DFT results

HSE06 ΔSCF on r2SCAN+rVV10 geometries run on hydroxylated monoclinic ZrO2 (-111) facet with 4.5 μ-OH groups per nm², surface Zr atom (bonded to 6 O, and to N of the adsorbate; 1.6 Å below the adsorbate-free surface's top heavy atom) beside intact adsorbed imidazole, surface coverage 0.75 nm⁻² (remark: its lab check passed, but had no case like this; less sure for a transition metal in a compound) finished: ΔEB(Zr 3d5/2) relative to the substrate line = -0.29 eV